Simulation summary

Task: estimate the HSE06+D3 result for PbFeO(BO3) (space group Pnma).
Answer: calculated least direct gap 3.54 eV

Task: estimate the HSE06+D3 result for Pr2Te4O11 (space group C2/c) (remark: 4f levels left out).
Answer: calculated band gap 4.66 eV

Q: What does vdW-DF2 give for Magnéli phase V₅O₉ (space group #2)?
A: The spin moment of V is 1.29 μB.

In the lab, SiP2O7 (Pa-3) shows a highest zone-centre phonon of 1234 cm⁻¹ (cubic, polycrystal, Ag mode, Raman spectroscopy).
Task: estimate the HSE06 result for cubic silicon diphosphate (space group #205) (remark: without LO-TO splitting).
Answer: top optical phonon 1378 cm⁻¹